First-principles data

| formula | symmetry | measured | method | remark | E_form [eV per atom] |
|---|---|---|---|---|---|
| YPd₂AgGa₂ | P3̄m1, trigonal | - | WC | doubtful: it includes the strain energy of another functional's geometry | -0.67 |
| Sr2Sn4Te5S | C2/m | - | DFT (r2SCAN) | - | -0.85 |
| TiNbVBi | I4/mmm, tetragonal | - | r2SCAN+SOC | - | 0.07 |
| NaCuCdS₂ | P3m1, trigonal | - | DFT (r2SCAN) | - | -0.81 |
| SrAl2Bi2 | P63/mmc | - | DFT (r2SCAN) | - | -0.37 |
| TiNiCuZn | F-43m | - | DFT (r2SCAN) | - | -0.28 |
| Rb₂LiBi | Cmcm, orthorhombic | - | DFT (r2SCAN) | - | -0.55 |
| vacancy-ordered double perovskite cesium hexachlorotellurate | - | - | PET-OMAD-S (machine-learned potential) | - | -1.37 |
| pyrite-type PbO2 | Pa-3 | PbO2 (tetragonal, P42/mnm): formation enthalpy = -276.6 kJ/mol (293 K) | DFT (PBEsol) | - | -0.85 |
| Zn₅S₃SeTe | R3m, rhombohedral | - | MACE-MPA-0 (machine-learned potential) | - | -0.69 |
| Ba₃SnTe₄ | Pm3̄m, cubic | - | PET-OMAD-S (machine-learned potential) | - | -1.34 |
| Si₄CGe₃ | P4̄m2, tetragonal | - | rev-vdW-DF2 | - | 0.25 |
| MgZnSi₂Sb₃P | P1, triclinic | - | DFT (PBEsol) | - | -0.04 |
| Pd₂CdCu₃ | P4/mmm, tetragonal | - | hybrid DFT (HSE06) | - | -0.19 |
| TiAuZnGa | Pmmm, orthorhombic | - | r2SCAN+SOC | - | -0.39 |
| Hf₂TaC₂N | I4mm, tetragonal | - | DFT (LDA) | doubtful: it includes the strain energy of another functional's geometry | -1.43 |
| NiCo₂In₃ | P4/mmm, tetragonal | - | AM05 | - | 0.06 |
| Cd3HgSSe3 | Amm2 | - | LDA+SOC | doubtful: it includes the strain energy of another functional's geometry | -0.45 |
| MgTa₂C | P6₃/mmc, hexagonal | - | revTPSS | - | -0.35 |
| Sc₄InN₅ | Immm, orthorhombic | - | DFT (LDA) | - | -1.84 |
| BaCdO₂ | P3₁21, trigonal | - | MACE-MPA-0+D3(BJ) (machine-learned potential) | - | -1.94 |
| Li₂PbI₄ | C2/m, monoclinic | - | PET-MAD-S 1.6 (machine-learned potential) | - | -1.24 |
| SbInF₆ | R3̄, rhombohedral | - | hybrid DFT (HSE06) | doubtful: it relaxed to a cell whose proportions differ from the given one's by over 8% | -2.44 |
| CaLaFe₂C₂ | Imma, orthorhombic | - | hybrid DFT (HSE06) | - | 0.32 |
| Ga4N2PAs | Pmm2 | - | TM | doubtful: the cell isn't fully relaxed | -0.18 |
| Ti8Mo2CoNi | I4/mmm | - | r2SCAN+rVV10 | - | -0.11 |
| Cu₂STe | P4̄m2, tetragonal | - | DFT (PBEsol) | - | -0.14 |
| Mg₃Zn₂Ag₃ | P6̄2m, hexagonal | - | hybrid DFT (HSE06) | doubtful: it includes the strain energy of another functional's geometry | -0.09 |
| ScNi₂Al | P4/mmm, tetragonal | - | PET-OMat-S (machine-learned potential) | - | -0.55 |
| In₇SnPb | P312, trigonal | - | DFT (PBEsol) | - | 0.00 |
| HfSnGe₂O₈ | C2/m, monoclinic | - | DFT (PBEsol) | - | -2.12 |
| Hf₃MoIr₂ | Cmmm, orthorhombic | - | DFT (LDA) | doubtful: it includes the strain energy of another functional's geometry | -0.70 |